Computed values

According to r2SCAN molecular dynamics, one impact of a neutral 50 eV Ar atom on pristine TiN(100) (incident at 75° from the normal, on a line that passes 1.24 Å from N at the top and 1.97 Å from Ti 0.2 Å below the top, slab at 0 K, depths below the host's highest atom, negative above it) (remark: one trajectory, not a mean) has a potential energy gain after 25.9 fs of -0.04 eV, a potential energy gain after 30.1 fs of 0.02 eV, a potential energy gain after 59.6 fs of 1.67 eV, a potential energy gain after 70 fs of 5.05 eV, a potential energy gain after 86 fs of 4.83 eV and a potential energy gain after 121.9 fs of 3.13 eV.

At the GGA-PBEsol level, a Fe adatom on Pd(100) shows an adatom–Pd bond length (shortest) at the most stable site of 2.39 angstrom, a height above the topmost atom of the clean surface at the most stable adsorption site of 1.35 angstrom, a Bader charge in the most favourable adsorption site of 0.61 e and an abs(m_s) of the adatom from Hirshfeld partitioning, lowest-energy adsorption site of 3.54 Bohr magnetons.

According to HSE, the (F(O) + F(i)) complex in monoclinic ZrO2 in P2_1/c, #14 (charge -1, spin 1/2, on the O site with 3 Zr at a mean 2.09 Å, about C1 symmetry, nucleus: O with 4 Zr at 2.13 to 2.30 Å, 2.3 Å from the atom with the most spin) has a ¹⁷O isotropic hyperfine coupling constant of -1.33 MHz, an axial component of the ¹⁷O hyperfine tensor, (A∥ − A_iso)/2 of -3.26 MHz, a C_Q(¹⁷O) of -0.97 MHz, an electric field gradient asymmetry parameter of 0.24, a Voronoi atomic spin population ρ of 0.035 electrons and a p contribution to the site's PAW-sphere spin magnetisation of 0.008 electrons.

According to RPBE ΔSCF on r2SCAN+rVV10 geometries, a surface Ir atom (bonded to 9 Ir, and to C of the adsorbate; 0.2 Å above the adsorbate-free surface's top heavy atom) beside the adsorbed product of the step Ni(CO)4 → Ni(CO)3* + CO* on adsorbate-free Ir (111) facet (at a coverage of 0.98/nm²) (remark: its lab check passed, but had no case like this; the product may have lower forms) has an Ir 4f7/2 binding energy (referenced to the Fermi level, calibrated to one measured line) of 60.99 eV and an Ir 4f7/2 binding energy shift relative to the substrate peak of 0.18 eV.

According to G0W0@ωB97X-D3(BJ)//ωB97X-D3(BJ), gaseous Sc(MeCp) (name: (methylcyclopentadienyl)scandium) (remark: not checked against measurements) has a binding energy of the occupied level numbered 7 from the HOMO, degenerate sets counted once of 12.8 eV, a binding energy of the occupied level numbered 8 from the HOMO, degenerate sets counted once of 13.5 eV, a binding energy of the occupied level numbered 9 from the HOMO, degenerate sets counted once of 14.7 eV, a binding energy of the occupied level numbered 10 from the HOMO, degenerate sets counted once of 14.7 eV, a binding energy of the occupied level numbered 11 from the HOMO, degenerate sets counted once of 16.7 eV and a binding energy of the occupied level numbered 12 from the HOMO, degenerate sets counted once of 17.6 eV.

At the PBEsol on r2SCAN geometries level, strontium interstitial in amorphous HfO2 (total charge +2, E_F halfway between the band edges, sample mean over cells with the metal at each cell's lowest-energy site) (remark: not checked against measurements; a learned potential made the glass; the glass settled further in some cells) shows a solution energy relative to bulk Sr of -3.48 eV and a solution energy relative to a free strontium atom of -5.29 eV.

At the r²SCAN level, the recoil ejection of F from the surface of initially adsorbate-free Al(111) slab with F added at an areal density of 4.8 nm⁻² (outward normal impulse on an outermost fluorine atom bound to 1 surface aluminum atom, 0.83 nm² simulation cell at 0 K) shows a pre-kick F-Al surface-attachment bond length of 1.63 angstrom, an initial Bader charge of the F recoil atom of -0.84 e and an average Bader charge on the bonded Al neighbours prior to recoil of 2.51 e.

At the r2SCAN+rVV10 level, a gain peak (mostly the rock of CH3 bonded to N; the 3rd highest in wavenumber of 3 such) in the infrared difference spectrum (after less before, reacting groups only, field normal to the surface, 20 cm-1 line width) of the step Hf(NMe2)4 → Hf(NMe2)3* + NMe2* on bare Ru(0001) (1.0 nm² cell) (remark: such values missed their lab check in r2SCAN+rVV10; the product may have lower forms) shows a vibrational frequency in the harmonic approximation of 1075 1/cm.